Formula; System; Method; Remark; Base-10 logarithm of the per-site net rate in s⁻¹ at 250 °C, assuming no competing reactions; Base-10 logarithm of the per-site net rate in s⁻¹ at 400 °C, assuming no competing reactions; Base-10 logarithm of the per-site net rate in s⁻¹ at 550 °C, assuming no competing reactions
OH-terminated amorphous SiO₂ (4.1 OH nm⁻²); "reaction O-H* + MoO2Cl2 → O-MoO2Cl* + HCl at a full inhibitor layer of methanesulfonic acid (bound by MeSO3H + OH* → CH3SO3* + H2O; 3.4 per nm²), 1.45 nm² periodic slab, gas held at 10 Pa"; transition-state theory on rev-vdW-DF2//r2SCAN+rVV10; "not checked against measurements; one patch of a glass that a learned potential made; the slab has a lower form; with estimated vibrations"; -16.4; -12.8; -10.5